SiF<sub>3</sub>CH<sub>3</sub>(ads) → CH<sub>3</sub>(ads) + SiF<sub>3</sub>(ads) on δ-Ni<sub>2</sub>Si(100) with Ni termination, axes b < a < c was studied in optB88-vdW//rev-vdW-DF2 (remark: the same calculation in rev-vdW-DF2 missed its lab check), where its barrier height from the adsorbed reactant to the transition state equals 0.81 eV and its E<sub>TS</sub> − E(gas-phase reactant) equals 0.30 eV.